{"formula": "hexagonal ScTi3N4", "sg": "P63/mmc, No. 194", "xc": "PBEsol", "density [g cm⁻³]": 5.245, "average distance from each atom to its closest neighbor [angstrom]": 2.111, "lattice constant a [angstrom]": 3.002, "lattice parameter c [angstrom]": 19.84, "⟨dNN⟩ (Sc site, 6-fold coordination) [angstrom]": 2.216}
{"formula": "rhombohedral Fe2RhMn3Ni2", "sg": "R3m, No. 160", "xc": "PBEsol", "remark": "doubtful", "density [g cm⁻³]": 9.493, "average distance from each atom to its closest neighbor [angstrom]": 2.434, "lattice constant a [angstrom]": 2.492, "lattice parameter c [angstrom]": 48.47, "⟨dNN⟩ (Rh site, 12-fold coordination) [angstrom]": 2.536}
{"formula": "Zr3Fe2Cu", "sg": "P4/mmm", "xc": "PBEsol", "density [g cm⁻³]": 7.860, "average distance from each atom to its closest neighbor [angstrom]": 2.724, "lattice constant a [angstrom]": 3.126, "lattice parameter c [angstrom]": 9.706, "mean radius of the first coordination shell around the zirconium site [angstrom]": 2.886}
{"formula": "cubic BaSrCeFeO6", "sg": "F-43m, No. 216", "xc": "PBEsol", "density [g cm⁻³]": 6.376, "average distance from each atom to its closest neighbor [angstrom]": 2.109, "lattice constant a [angstrom]": 8.136, "⟨dNN⟩ (Ce site, 6-fold coordination) [angstrom]": 2.190}
{"formula": "B2 UAs", "observed": "UAs (NaCl type, Fm-3m): density = 10.81 g/cm³", "xc": "PBEsol", "density [g cm⁻³]": 12.68, "average distance from each atom to its closest neighbor [angstrom]": 2.986, "lattice constant a [angstrom]": 3.448, "⟨dNN⟩ (As site, 8-fold coordination) [angstrom]": 2.986}
{"formula": "Au4In3Sb", "sg": "P2/c", "xc": "r2SCAN", "density [g cm⁻³]": 11.76, "average distance from each atom to its closest neighbor [angstrom]": 2.801, "lattice constant a [angstrom]": 6.783, "unit-cell parameter b [angstrom]": 8.617, "lattice parameter c [angstrom]": 6.734, "lattice angle β of the conventional cell [°]": 115.9}
{"formula": "Ti3Ru2Al", "sg": "P4/mmm", "xc": "r2SCAN", "density [g cm⁻³]": 6.929, "average distance from each atom to its closest neighbor [angstrom]": 2.655, "lattice constant a [angstrom]": 3.109, "lattice parameter c [angstrom]": 9.242, "⟨dNN⟩ (Ru site, 12-fold coordination) [angstrom]": 2.799}
{"formula": "monoclinic Mn6Fe3Co2Ni", "sg": "Cc, No. 9", "xc": "r2SCAN", "density [g cm⁻³]": 9.190, "average distance from each atom to its closest neighbor [angstrom]": 2.381, "lattice constant a [angstrom]": 8.905, "unit-cell parameter b [angstrom]": 7.302, "lattice parameter c [angstrom]": 8.534, "lattice angle β of the conventional cell [°]": 118.7}
{"formula": "monoclinic Hf2W2C3", "sg": "C2/m, No. 12", "xc": "r2SCAN", "density [g cm⁻³]": 14.27, "average distance from each atom to its closest neighbor [angstrom]": 2.140, "lattice constant a [angstrom]": 10.72, "unit-cell parameter b [angstrom]": 3.166, "lattice parameter c [angstrom]": 5.420, "lattice angle β of the conventional cell [°]": 105.7}
{"formula": "rhombohedral TiZr3C3", "sg": "R3m, No. 160", "xc": "r2SCAN", "density [g cm⁻³]": 5.949, "average distance from each atom to its closest neighbor [angstrom]": 2.233, "lattice constant a [angstrom]": 3.290, "lattice parameter c [angstrom]": 31.94, "mean radius of the first coordination shell around the zirconium site [angstrom]": 2.347}
{"formula": "Ti3MoZn2", "sg": "Cmmm", "xc": "r2SCAN", "density [g cm⁻³]": 6.622, "average distance from each atom to its closest neighbor [angstrom]": 2.679, "lattice constant a [angstrom]": 4.404, "unit-cell parameter b [angstrom]": 13.05, "lattice parameter c [angstrom]": 3.231, "⟨dNN⟩ (Zn site, 14-fold coordination) [angstrom]": 2.909}
{"formula": "orthorhombic Zr4CN3", "sg": "Cmmm, No. 65", "xc": "r2SCAN", "density [g cm⁻³]": 7.054, "average distance from each atom to its closest neighbor [angstrom]": 2.301, "lattice constant a [angstrom]": 6.537, "unit-cell parameter b [angstrom]": 9.240, "lattice parameter c [angstrom]": 3.266, "⟨dNN⟩ (Zr site, 6-fold coordination) [angstrom]": 2.310}
{"formula": "triclinic CuAgN2C2O2", "sg": "P-1, No. 2", "case": "P-1 atomic arrangement with 0% mixed pairs", "xc": "r2SCAN+D3(BJ)", "density [g cm⁻³]": 4.504, "average distance from each atom to its closest neighbor [angstrom]": 1.459, "lattice constant a [angstrom]": 5.371, "unit-cell parameter b [angstrom]": 6.430, "lattice parameter c [angstrom]": 6.624}
{"formula": "monoclinic La2Co2PbGe3Si2", "sg": "Cm, No. 8", "xc": "r2SCAN", "density [g cm⁻³]": 7.580, "average distance from each atom to its closest neighbor [angstrom]": 2.471, "lattice constant a [angstrom]": 11.70, "unit-cell parameter b [angstrom]": 12.44, "lattice parameter c [angstrom]": 6.235, "lattice angle β of the conventional cell [°]": 122.2}
{"formula": "monoclinic Pd8Ga2Bi", "sg": "C2/m, No. 12", "xc": "r2SCAN", "density [g cm⁻³]": 11.42, "average distance from each atom to its closest neighbor [angstrom]": 2.543, "lattice constant a [angstrom]": 14.37, "unit-cell parameter b [angstrom]": 4.000, "lattice parameter c [angstrom]": 6.447, "lattice angle β of the conventional cell [°]": 109.7}
{"formula": "PbTiO3", "sg": "Amm2", "observed": "PbTiO3 (P4mm): density = 7.9 g/cm³ (single crystal)", "xc": "r2SCAN", "density [g cm⁻³]": 8.004, "average distance from each atom to its closest neighbor [angstrom]": 1.989, "lattice constant a [angstrom]": 3.907, "unit-cell parameter b [angstrom]": 5.621, "lattice parameter c [angstrom]": 5.726, "mean radius of the first coordination shell around the lead site [angstrom]": 2.435}
{"formula": "cubic NbMo", "sg": "Pm-3m, No. 221", "xc": "r2SCAN", "density [g cm⁻³]": 9.398, "average distance from each atom to its closest neighbor [angstrom]": 2.788, "lattice constant a [angstrom]": 3.220, "minimum Mo–neighbor distance d_min [angstrom]": 2.788}
{"formula": "T1-phase NaNbO3", "observed": "NaNbO3 (orthorhombic, Pbcm): density = 4.55 g/cm³", "xc": "PBEsol", "density [g cm⁻³]": 4.624, "average distance from each atom to its closest neighbor [angstrom]": 2.074, "lattice constant a [angstrom]": 7.721, "unit-cell parameter b [angstrom]": 7.806, "lattice parameter c [angstrom]": 7.812, "⟨dNN⟩ (Nb site, 6-fold coordination) [angstrom]": 1.978}
{"formula": "orthorhombic Zr3Pd3Al2Ga", "sg": "Amm2, No. 38", "xc": "PBEsol", "density [g cm⁻³]": 7.660, "average distance from each atom to its closest neighbor [angstrom]": 2.663, "lattice constant a [angstrom]": 3.517, "unit-cell parameter b [angstrom]": 12.32, "lattice parameter c [angstrom]": 7.172, "⟨dNN⟩ (Pd site, 9-fold coordination) [angstrom]": 2.727}
{"formula": "cubic Sr2AlNbO6", "sg": "Fm-3m, No. 225", "case": "(001)-plane biaxial strain: -3%", "xc": "HSE06", "density [g cm⁻³]": 5.739, "average distance from each atom to its closest neighbor [angstrom]": 2.042, "minimum distance from O to its nearest neighbors [angstrom]": 1.837, "distance from O to its farthest first-shell neighbor [angstrom]": 1.996, "out-of-plane strain ε⊥ for the (001) orientation [%]": 2.552}
{"formula": "Nb2V2B3", "sg": "C2/m", "xc": "r2SCAN", "density [g cm⁻³]": 6.180, "average distance from each atom to its closest neighbor [angstrom]": 2.132, "lattice constant a [angstrom]": 10.56, "unit-cell parameter b [angstrom]": 3.179, "lattice parameter c [angstrom]": 5.283, "lattice angle β of the conventional cell [°]": 104.0}
{"formula": "SrW2S6", "sg": "C2/m", "xc": "r2SCAN", "density [g cm⁻³]": 5.008, "average distance from each atom to its closest neighbor [angstrom]": 2.400, "lattice constant a [angstrom]": 6.002, "unit-cell parameter b [angstrom]": 10.64, "lattice parameter c [angstrom]": 6.772, "lattice angle β of the conventional cell [°]": 96.71}
{"formula": "monoclinic ZrTiAs2Se2", "sg": "C2/m, No. 12", "xc": "r2SCAN", "density [g cm⁻³]": 6.378, "average distance from each atom to its closest neighbor [angstrom]": 2.606, "lattice constant a [angstrom]": 6.279, "unit-cell parameter b [angstrom]": 12.54, "lattice parameter c [angstrom]": 6.305, "lattice angle β of the conventional cell [°]": 110.3}
{"formula": "SnCd3Se4", "sg": "P2/c", "xc": "r2SCAN", "density [g cm⁻³]": 6.662, "average distance from each atom to its closest neighbor [angstrom]": 2.828, "lattice constant a [angstrom]": 7.048, "unit-cell parameter b [angstrom]": 8.178, "lattice parameter c [angstrom]": 7.063, "lattice angle β of the conventional cell [°]": 109.1}